Relaxed structures from a DFT study of interstitial O near the interface of amorphous HfO2 on amorphous SiO2

They can include metastable forms and reference structures, such as a clean host or a free molecule. Learned potentials proposed many of the starting structures, and made any amorphous part.

A periodic cell (Hf80O301Si70, charge -2), relaxed in HSE06:
451
Lattice="11 11 0 -11 11 0 0 0 24.3671" pbc="T T T"
Hf -2.978 7.364 0.099
O -3.962 14.642 0.1
O 7.016 14.646 0.052
Hf -7.633 10.797 0.232
Si 7.978 13.322 0.151
Si -2.948 13.369 0.211
Hf -3.004 18.358 0.239
Hf 3.219 10.755 0.273
O 0.806 8.604 0.5
O 1.202 3.3 0.567
O 1.124 14.295 0.566
O 0.828 19.831 0.671
Hf -6.675 7.609 0.93
Hf 4.296 7.618 0.906
O -3.889 12.24 0.947
O 7.016 12.193 0.873
O -1.706 2.78 1.023
Hf -0.446 4.621 1.11
O -1.652 13.822 1.101
O -4.743 8.052 1.202
Hf -0.422 15.687 1.219
O -2.307 5.746 1.287
O 6.194 8.045 1.278
Hf -0.227 10.195 1.258
O -9.276 11.313 1.332
O -1.962 8.68 1.413
O 1.482 11.26 1.376
O -2.319 16.748 1.446
Hf -3.658 10.111 1.508
Hf -0.114 21.519 1.506
Hf 7.306 10.081 1.579
O -2.06 19.641 1.569
O 3.415 9.303 1.849
O -7.386 9.373 1.841
O -6.941 11.951 1.846
O 3.901 11.87 1.886
O -1.837 11.179 2.029
O 9.014 11.163 2.035
Hf -8.696 13.178 2.063
Hf 2.218 13.205 2.102
O 0.531 5.905 2.311
O 4.19 14.303 2.41
O 0.507 17.056 2.363
O 3.365 6.735 2.453
O -6.851 14.417 2.471
O 3.348 17.76 2.46
Hf -5.296 13.005 2.621
Hf 5.631 12.902 2.676
O 0.142 1.369 2.898
Hf -3.249 4.909 2.939
O 5.796 10.799 2.909
O -5.055 10.879 2.909
O 7.35 13.93 2.87
O 0.175 9.056 2.991
O -3.545 13.995 2.997
Hf -1.76 1.921 3.138
O -1.271 4.139 3.149
O 0.305 12.867 3.115
O 0.176 20.201 3.093
Hf -1.692 12.932 3.17
O 1.874 14.922 3.205
Hf -3.128 15.998 3.208
Hf 1.581 7.577 3.266
O -3.362 9.229 3.33
O -1.165 15.188 3.279
Hf 1.606 18.702 3.305
O 1.455 3.491 3.373
O -5.161 5.458 3.395
Hf -1.653 8.236 3.534
O 7.596 9.304 3.489
Hf -7.21 10.532 3.492
Hf 3.613 10.496 3.499
Hf 3.765 15.973 3.545
O -5.05 16.527 3.488
Hf 4.009 5.138 3.627
Hf -1.656 19.363 3.64
O -8.407 12.105 3.9
O -2.793 6.595 3.993
O 2.561 12.15 3.979
O -2.73 17.716 4.24
Hf 0.274 4.981 4.335
O 2.673 8.815 4.446
O -8.171 8.862 4.388
O -2.671 11.599 4.45
Hf 0.361 16.125 4.366
O 8.21 11.676 4.452
O -5.598 12.769 4.542
O 2.139 5.98 4.558
O -0.124 7.067 4.552
O 5.408 12.701 4.647
O -0.053 18.194 4.614
O 2.197 17.11 4.657
Hf -4.238 10.188 4.869
Hf 6.603 10.279 4.925
Hf 1.144 2.054 4.98
Hf 1.095 13.026 5.107
O -1.011 2.466 5.162
O -3.506 4.398 5.212
O -6.213 10.235 5.157
O 4.604 10.259 5.175
O 3.861 3.955 5.258
Hf -4.445 6.292 5.344
O -1.06 13.386 5.283
O 3.894 14.96 5.295
O -4.777 8.257 5.381
O 6.106 8.308 5.416
O -3.457 15.506 5.389
O 4.474 6.369 5.471
O -1.785 8.849 5.469
O -10.703 11.267 5.619
O 4.566 17.338 5.64
O -1.601 20.097 5.575
O 0.265 11.218 5.655
O 1.287 14.948 5.717
Hf -4.435 17.374 5.68
O 1.249 3.937 5.801
O -0.936 5.26 6.039
Hf -6.778 8.415 6.128
Hf 4.097 8.449 6.094
O -0.889 16.329 6.051
Hf 9.246 11.369 6.16
Hf -6.489 13.287 6.232
Hf -1.788 11.477 6.27
Hf 4.451 13.292 6.338
Hf -2.173 3.688 6.464
Hf 2.746 5.233 6.516
Hf -1.142 7.237 6.52
O -8.504 12.748 6.556
Hf -2.061 14.713 6.564
Hf 2.798 16.258 6.61
Hf -1.044 18.319 6.58
O -3.651 10.763 6.728
O 2.445 12.737 6.68
O 7.375 10.663 6.772
O -3.135 6.571 6.985
O -8.046 9.841 6.957
O -3.004 17.944 7.025
Hf 0.942 10.078 7.112
Hf -9.96 10.203 7.103
O 0.592 8.056 7.174
O 2.88 9.855 7.177
O 8.394 12.87 7.186
O 0.649 19.245 7.267
O 3.186 7.071 7.433
O -6.049 11.69 7.401
O -2.521 12.91 7.446
O 4.939 11.662 7.491
O -5.021 13.986 7.479
O 3.191 18.105 7.513
O 5.956 13.978 7.576
O -1.038 10.244 7.735
O 5.063 8.869 7.822
O 3.46 3.796 7.882
O 1.229 5.523 7.924
O -5.902 8.856 7.897
O 10.128 10.604 7.886
O 0.032 14.042 7.934
O 1.217 16.595 7.9
O 5.778 5.888 7.986
O 3.429 14.78 7.966
O 0.154 2.904 8.125
Hf 6.788 12.034 8.28
O -2.177 4.287 8.418
Hf -4.247 12.045 8.35
O -2.222 15.529 8.35
Hf 2.005 2.32 8.518
O -5.41 5.845 8.562
Hf 1.783 13.255 8.625
Hf -7.16 10.565 8.712
O -9.332 11.296 8.669
O 1.07 11.351 8.658
O -1.132 17.831 8.817
Hf 1.734 7.341 8.884
Hf 4.015 10.464 8.897
Hf 1.706 18.397 8.938
Hf -3.32 6.077 8.997
O -1.256 6.621 8.958
Hf -5.769 15.075 9.044
Hf -3.153 17.291 9.022
Hf -0.183 4.598 9.12
Hf -0.265 15.647 9.098
Hf 4.841 7.478 9.209
Hf 5.135 14.963 9.273
Hf -6.206 7.603 9.428
O 3.145 8.692 9.534
O -7.904 8.848 9.526
O -2.795 11.061 9.541
O 3.412 12.404 9.547
O 6.82 7.886 9.554
O 6.038 10.545 9.576
O -5.266 10.736 9.642
O -7.348 12.569 9.569
O -4.056 7.79 9.724
O 0.452 8.802 9.697
Hf -0.788 10.552 9.738
O 8.467 12.068 9.701
O 3.447 6.108 9.894
Hf 10.154 10.693 9.864
O 0.416 19.917 9.893
O -4.745 13.465 10.005
O 6.035 13.237 10.057
O -4.294 15.971 10.108
O 3.238 17.363 10.144
O -4.027 4.581 10.214
O 1.515 3.58 10.272
O 1.157 14.527 10.293
O 0.7 17.07 10.308
O 0.896 6.102 10.399
Hf 8.048 13.879 10.606
O 9.014 9.274 10.702
Hf -3.826 9.652 10.672
O -1.075 3.671 10.826
O -1.483 14.888 10.795
Hf -0.637 7.507 10.891
O -1.789 9.174 10.905
O -0.172 12.004 10.882
O 3.902 14.83 10.937
O -6.837 14.865 10.934
Hf -0.624 18.558 10.949
O 0.075 0.948 10.999
Hf 6.995 9.393 10.964
O -2.4 17.589 11.117
O 5.046 8.38 11.202
O -5.863 8.651 11.256
O 3.952 10.702 11.349
Hf 2.611 5.115 11.412
Hf -6.527 12.864 11.374
Hf -3.431 14.627 11.397
Hf 4.136 12.797 11.478
Hf 2.321 16.242 11.558
O -2.163 6.426 11.682
Hf 0.411 2.674 11.828
O -6.966 10.979 11.787
Hf -0.227 13.638 11.88
Si 4.2 9.355 12.203
O -3.725 10.818 12.239
O 7.325 10.89 12.182
O 1.01 18.127 12.318
Si -6.692 9.52 12.351
O 2.388 12.958 12.408
O -8.42 13.127 12.368
O -2.31 13.107 12.412
O 0.452 7.481 12.523
O 7.932 13.412 12.468
O -4.783 13.217 12.582
O -3.532 16.089 12.658
O 7.222 7.993 12.756
Si -2.829 17.586 12.827
O -3.782 8.06 12.889
O 5.476 12.649 12.922
O 0.815 15.339 12.942
O 0.935 4.395 13.015
O 3.466 5.956 13.005
O -8.003 8.798 12.972
O 2.899 8.776 12.963
Si -3.54 12.2 12.993
O -1.275 18.437 13.032
Si -2.694 6.871 13.131
Si 7.021 12.196 13.062
O 3.409 16.853 13.135
O 5.304 9.612 13.398
O 0.451 1.964 13.711
O -5.732 9.707 13.662
O 0.197 12.977 13.748
Si 0.236 18.324 13.708
O 1.624 10.84 13.788
Si 1.701 12.435 13.785
Si -9.011 12.514 13.787
O -9.003 10.937 13.941
O -3.337 5.661 13.988
Si 6.318 8.522 14.047
Si 0.045 7.416 14.068
O -1.568 7.573 14.069
Si -4.724 8.558 14.134
Si -8.818 9.393 14.237
Si 2.128 9.409 14.252
O -1.455 15.219 14.309
Si 4.302 6.062 14.367
O 5.433 7.239 14.45
Si 0.149 15.527 14.443
Si 4.32 17.015 14.44
O 0.735 19.689 14.399
O -1.367 4.096 14.515
Si 0.233 4.494 14.517
O -5.585 7.233 14.465
O -2.905 17.402 14.528
O -3.435 11.891 14.569
O 7.496 11.884 14.583
O -6.038 15.593 14.601
O 5.016 15.562 14.676
O 0.336 17.12 14.744
O 0.855 8.596 14.8
O 0.401 6.065 14.853
O -8.07 13.133 14.924
O 2.657 12.927 14.982
O 7.281 9.29 15.115
Si -2.69 4.768 15.178
O -3.735 9.258 15.228
Si -2.56 15.999 15.238
O 3.176 9.524 15.464
O -7.996 9.223 15.611
O 3.451 6.356 15.739
Si 7.829 10.749 15.659
Si -3.26 10.755 15.693
O -3.803 15.061 15.738
O 7.169 14.782 15.812
O 0.679 14.852 15.8
O 0.788 3.782 15.865
O 3.544 17.308 15.857
Si 5.549 14.83 16.017
Si -5.403 14.971 15.954
O 9.392 10.832 16.153
O -1.747 10.858 16.272
O 4.882 13.367 16.258
O -5.93 13.466 16.276
O -2.202 5.735 16.391
Si 3.328 12.941 16.441
Si -7.466 12.972 16.404
O -1.719 16.318 16.58
O 0.457 1.327 16.876
O -4.191 11.14 16.945
O -7.682 11.478 16.936
O 0.3 12.444 16.853
Si -7.671 9.883 17.033
Si 3.381 9.968 16.986
O 7.091 11.107 17.042
Si 0.866 13.958 17.119
Si 1.01 2.848 17.154
Si 4.118 6.184 17.207
O 3.088 11.53 17.17
O -6.015 15.815 17.21
O 4.921 9.824 17.324
O 4.992 15.678 17.304
Si 4.306 17.156 17.281
O 2.612 2.854 17.405
Si 10.116 11.573 17.413
O 2.465 13.957 17.369
O -5.397 7.1 17.486
O -6.189 9.57 17.54
Si -0.978 11.652 17.453
O 5.203 7.32 17.573
Si -2.026 5.753 17.985
O 2.516 9.038 17.97
O -8.623 9.18 18.134
Si -4.855 10.246 18.089
Si 6.228 10.273 18.086
Si -2.084 16.672 18.087
O -3.468 17.439 18.126
O 9.241 12.737 18.155
O -1.864 12.792 18.229
O 2.993 6.406 18.349
O -0.66 6.495 18.428
O 3.253 17.604 18.426
O 0.278 3.333 18.524
O -2.155 4.257 18.546
O 0.123 14.465 18.479
Si 6.406 7.419 18.635
O 6.971 8.928 18.596
O -3.964 8.986 18.573
O 10.445 10.529 18.618
O -0.561 10.585 18.595
O -3.173 6.541 18.746
Si -4.458 7.454 18.743
O -0.908 17.59 18.661
O -2.312 15.317 18.925
Si -1.249 3.028 18.997
Si 2.638 7.841 19.049
Si -1.331 14.062 19.097
Si 2.627 18.93 19.141
O -5.047 11.219 19.355
O 5.951 11.187 19.376
Si -0.29 7.214 19.828
O 1.235 7.677 19.764
O 1.233 18.516 19.767
Si -0.318 18.243 19.993
O 5.961 7.001 20.136
O -1.14 8.562 20.145
Si -1.099 10.17 20.063
Si 9.919 10.229 20.128
O -5.165 7.162 20.163
O 3.726 8.298 20.174
O -2.579 10.745 20.329
O 8.416 10.768 20.317
O -1.057 19.637 20.345
O -7.403 8.434 20.351
O -1.407 2.844 20.611
Si -4.01 11.441 20.566
Si 6.982 11.448 20.582
O 7.135 13.037 20.738
O -1.349 13.765 20.702
O -3.83 13.017 20.804
O -0.519 6.153 21.038
Si 4.77 7.489 21.12
Si -6.332 7.557 21.198
O -0.103 10.841 21.153
O 10.85 10.958 21.24
O -0.527 17.202 21.215
Si -2.719 2.808 21.571
Si -2.678 13.782 21.641
O 3.944 6.241 21.721
O 3.874 17.259 21.74
O -4.694 10.814 21.868
O 6.349 10.861 21.926
O -3.276 4.272 21.954
O -3.223 15.253 22.016
O 5.436 8.425 22.274
O -5.62 8.419 22.389
O 1.011 7.501 22.537
O 0.983 1.903 22.609
Si -0.349 6.559 22.604
Si 0.393 11.291 22.612
O 0.94 12.834 22.611
Si -10.591 11.373 22.695
O -5.801 15.195 22.716
O 5.15 15.206 22.692
O 0.974 18.611 22.708
O 2.589 4.127 22.777
O 2.549 15.089 22.802
Si -0.368 17.655 22.762
Si 3.884 5.126 22.904
Si 3.828 16.122 22.912
Si -4.855 9.717 23.004
Si 6.098 9.722 23.01
O -9.28 10.332 22.994
O 1.7 10.259 22.961
O 8.492 13.019 22.988
Si -4.348 4.595 23.137
O -1.596 7.426 23.091
O -2.453 13.013 23.063
Si -4.308 15.595 23.183
O -1.627 18.503 23.235
Si 1.962 2.831 23.522
Si 1.597 8.629 23.487
Si 1.886 13.798 23.54
O -0.204 5.33 23.648
O -4.237 6.125 23.551
O -4.212 17.12 23.604
Si 1.571 19.757 23.636
O 3.17 8.572 23.819
O -3.475 9.368 23.777
O -0.616 10.932 23.786
O -0.209 16.416 23.782
O -7.83 8.647 23.896
O 7.428 9.366 23.872
O 10.476 11.095 23.951
O 5.108 10.324 24.138
O -7.9 12.846 24.118
O -5.701 10.382 24.213
O 2.989 12.8 24.18
O 3.934 5.908 24.305
O 3.902 16.912 24.308
